Computed values

* tBuOH adsorbed on α-cristobalite SiO2(101) with 4.9 single silanols per nm², non-dissociative adsorption, θ = 0.61 nm⁻²: r²SCAN+rVV10 minimum H-bond length, surface O-H···O (H···acceptor distance) 1.74 angstrom, largest Δr(C–O) upon adsorption 0.022 angstrom, largest Δr(O–H) upon adsorption 0.015 angstrom
* EtNH2 adsorbed on hydroxylated α-Al2O3(0001), with 15.3 bridging OH per nm², non-dissociative adsorption, θ = 0.73 nm⁻²: r²SCAN+rVV10 shortest hydrogen bond donated by surface O-H groups, H···N distance 1.95 angstrom, largest Δr(N–H) upon adsorption 0.010 angstrom
* HF adsorbed on a β-Si₃N₄(0001) surface terminated with 6.0 OH nm⁻² and 6.0 NH nm⁻², non-dissociative adsorption, θ = 0.67 nm⁻²: r²SCAN+rVV10 (remark: the surface is metastable, as it has a lower form) F-H(ads)···O hydrogen bond length (shortest, H···O) 1.58 angstrom, largest Δr(F–H) upon adsorption 0.043 angstrom
* SiMe2Cl2 adsorbed on Si(100)-(2×1), with one OH and one H on each dimer, and every OH on the same side of the row, non-dissociative adsorption, θ = 0.85 nm⁻²: r²SCAN+rVV10 shortest hydrogen bond donated by surface O-H groups, H···Cl distance 2.24 angstrom, largest Δr(Si–Cl) upon adsorption 0.031 angstrom
* N2H4 adsorbed on TiN(111), with a full layer of NH in the places of the next N, coverage 1.08 per nm², intact: r²SCAN+rVV10 (remark: an idealized termination) minimum H-bond length, surface N-H···N (H···acceptor distance) 2.14 angstrom, largest Δr(N–H) upon adsorption 0.007 angstrom, largest Δd(N-N) on adsorption 0.001 angstrom